DD-PBE0 on HSE06 geometries gives Fe_{i} in monoclinic HfO2 (space group #14) (charge +3, spin 3/2, about Ci symmetry, nucleus: Hf with 7 O at 2.03 to 2.23 Å, 3.01 Å from the atom with the most spin, mean of 2 alike) (remark: hardly checked against measurements for such a metal; the isotropic part lacks core polarization) an isotropic component of the ¹⁷⁷Hf hyperfine tensor of 4.68 MHz and a dipolar ¹⁷⁷Hf hyperfine coupling constant T (A∥ = a_iso + 2T) of 0.38 MHz.